Simulation summary

According to HSE06 on r²SCAN geometries, an O atom (neighbours Ga at 1.87 Å (which has 4 O), Zn at 1.97 Å (4 O), In at 2.07 Å (4 O); 3.95 Å from the defect) at an O vacancy holding two H (charge +1; as H2; the missing O was bonded to 1 In, 1 Ga and 1 Zn; nearest metals In at 2.1 Å, Zn at 2.4 Å, Zn at 2.9 Å, Ga at 3.0 Å and Ga at 3.2 Å) in InGaZnO₄ quenched into the amorphous state at 3 K ps⁻¹ (remark: a learned potential made the glass; it may ionize in a larger cell; this form is never the stable one in HSE06) has a s-projected atomic spin population (PAW sphere) of 0.007 electrons and a n_p↑ − n_p↓ within the atomic PAW sphere of 0.059 electrons.